HSE06 (partly with r²SCAN force constants) + T-matrix and Boltzmann transport predicts that tellurium at a substitutional site (TeGe) in germanium-I (neutral point defects, number density 1·10²⁰ cm⁻³) (remark: the same calculation in r2SCAN missed its lab check; from a small supercell, whose images affect the defect strongly; the force constants are rough) has a κ_lat(200 K) of 54.7 W m⁻¹ K⁻¹, a κ_lat(400 K) of 31.3 W m⁻¹ K⁻¹ and a κ_lat(600 K) of 22.1 W m⁻¹ K⁻¹.